Simulation summary

Crystal, Case, Functional, Remark, Energy of the heaped or upright form less the flat-lying form [eV]
Mo_5 on β-Si₃N₄(101̄0) (4.5 NH₂ nm⁻² and 4.5 NH nm⁻²), adsorbed without reacting with the surface, GGA-PBEsol, the same calculation in r2SCAN+rVV10 missed its lab check; the flat form isn't level, -1.82
"a 4-atom Bi cluster on 4H-SiC(0001), with one H on each top Si atom", unreacted with the surface, GGA-PBEsol, the same calculation in r2SCAN+rVV10 missed its lab check, -1.87
3-atom indium cluster adsorbed on the α-cristobalite SiO₂(101) surface bearing 2.4 trimethylsiloxy and 2.4 OH groups per nm², adsorbed without reacting with the surface, rev-vdW-DF2, the same calculation in r2SCAN+rVV10 missed its lab check; may include a change of the surface itself; an atom lies within the surface; the flat form isn't level, -0.26
"tantalum cluster containing 6 atoms, supported on rhodium(111)", adsorbed without reacting with the surface, r2SCAN+rVV10, "this method missed its lab check; a larger cell may hold a lower, longer shape; the slab's magnetism may be an artefact", 0.49
"antimony cluster containing 5 atoms, supported on iridium(111)", adsorbed without reacting with the surface, GGA-PBEsol, the same calculation in r2SCAN+rVV10 missed its lab check, 3.25
Mg_4 cluster on TiN(111) with NH at 100% of the next-layer N sites, adsorbed without reacting with the surface, r2SCAN+rVV10, this method missed its lab check; an idealized termination, 0.48
"rhenium cluster containing 4 atoms, supported on silver(111)", adsorbed without reacting with the surface, GGA-PBEsol, the same calculation in r2SCAN+rVV10 missed its lab check, 0.64
a 4-atom Pd cluster on bare wurtzite ZnO(10-10), unreacted with the surface, r2SCAN+rVV10, this method missed its lab check; the flat form isn't level, -0.29
GaN(101̄0)-supported Nb_6 cluster (bare support), adsorbed without reacting with the surface, r2SCAN+rVV10, "this method missed its lab check; a larger cell may hold a lower, longer shape; rests on an intact structure that is metastable against reacting with the surface; the program warned about an electronic state; the flat form isn't level", 0.61
Sb_2 cluster on the hydroxylated (1̄11) surface of monoclinic HfO₂ with 2.3 nm⁻² terminal OH and 2.3 nm⁻² bridging OH, adsorbed without reacting with the surface, rev-vdW-DF2, the same calculation in r2SCAN+rVV10 missed its lab check, 0.44
a 2-atom Sn cluster on monolayer 1T-PtSe2, unreacted with the surface, rev-vdW-DF2, the same calculation in r2SCAN+rVV10 missed its lab check, 0.94
MgO(100)-supported Sb_4 cluster (bare support), adsorbed without reacting with the surface, HSE06+D3(BJ)//r2SCAN+rVV10, the same calculation in r2SCAN+rVV10 missed its lab check, -0.99
Pd_5 cluster on 1L-MoSe₂, adsorbed without reacting with the surface, r2SCAN+rVV10, this method missed its lab check, -0.26
a 4-atom Sb cluster on monolayer 1T-HfS2, unreacted with the surface, HSE06+D3(BJ)//r2SCAN+rVV10, the same calculation in r2SCAN+rVV10 missed its lab check; the flat form isn't level, -1.57
RuAl(110)-supported In_3 cluster (bare support), adsorbed without reacting with the surface, RPBE, the same calculation in r2SCAN+rVV10 missed its lab check, 1.02
Nb_3 cluster on 1L-MoTe₂, adsorbed without reacting with the surface, r2SCAN+rVV10, "this method missed its lab check; the heaped form may be barely stable, or a saddle", 0.90
Sn_4 on θ-TaN(0001) terminated by 1 ML NH at the next N sites, adsorbed without reacting with the surface, GGA-PBEsol, the same calculation in r2SCAN+rVV10 missed its lab check; a lower flat form between the capping groups may have been missed; an idealized termination, -0.07
cluster of 3 Bi atoms on the clean rutile TiO₂(110) surface, adsorbed without reacting with the surface, GGA-PBEsol, the same calculation in r2SCAN+rVV10 missed its lab check; depends on the slab's thickness, 1.09
a 6-atom Bi cluster on Al(111), unreacted with the surface, r2SCAN+rVV10, this method missed its lab check, 0.62
a 4-atom In cluster on Pt(111), unreacted with the surface, RPBE, the same calculation in r2SCAN+rVV10 missed its lab check, 1.05
cluster of 4 Bi atoms on freestanding single-layer MoS₂ with one S vacancy per 16 top-layer S sites, adsorbed without reacting with the surface, rev-vdW-DF2, the same calculation in r2SCAN+rVV10 missed its lab check; only one of the forms has an atom in the vacancy, -2.02
ZrN(100)-supported Sb_3 cluster (bare support), adsorbed without reacting with the surface, GGA-PBEsol, the same calculation in r2SCAN+rVV10 missed its lab check; the program warned about an electronic state, 1.16
adsorbed cobalt cluster of 4 atoms on clean monoclinic WO₃(001), adsorbed without reacting with the surface, HSE06+D3(BJ)//r2SCAN+rVV10, "the same calculation in r2SCAN+rVV10 missed its lab check; an atom lies within the surface; the heaped form may be barely stable, or a saddle", -0.17
"Ru_3 supported on CH₃-passivated Si(111), every top-layer Si atom capped by a single CH₃", adsorbed without reacting with the surface, r2SCAN+rVV10, "this method missed its lab check; may include a change of the surface itself; an atom lies within the surface; the lowest form lies wholly beneath the top layer; the two forms lie at unlike depths, so it's no preference of shape; the flat form isn't level", 9.08
"magnesium cluster containing 4 atoms, supported on ruthenium(0001)", adsorbed without reacting with the surface, r2SCAN+rVV10, this method missed its lab check; the program warned about an electronic state, 1.67
Mn_4 cluster on the clean W-terminated WC(0001) surface, adsorbed without reacting with the surface, RPBE, the same calculation in r2SCAN+rVV10 missed its lab check, 0.92
GaAs(110)-supported Re_6 cluster (bare support), adsorbed without reacting with the surface, HSE06+D3(BJ)//r2SCAN+rVV10, "the same calculation in r2SCAN+rVV10 missed its lab check; may include a change of the surface itself; a larger cell may hold a lower, longer shape; rests on an intact structure that is metastable against reacting with the surface; the flat form isn't level", -2.22
a 5-atom Al cluster on bare RuO2(110), unreacted with the surface, GGA-PBEsol, "the same calculation in r2SCAN+rVV10 missed its lab check; a larger cell may hold a lower, longer shape; rests on an intact structure that is metastable against reacting with the surface; the slab's magnetism may be an artefact; the flat form isn't level", 0.51
W_6 cluster on the bare (0001) surface of hexagonal La₂O₃, adsorbed without reacting with the surface, HSE06+D3(BJ)//r2SCAN+rVV10, the same calculation in r2SCAN+rVV10 missed its lab check; rests on an intact structure that is metastable against reacting with the surface; the flat form isn't level, -0.31
"iron cluster containing 6 atoms, supported on tantalum(110)", adsorbed without reacting with the surface, RPBE, the same calculation in r2SCAN+rVV10 missed its lab check, 0.79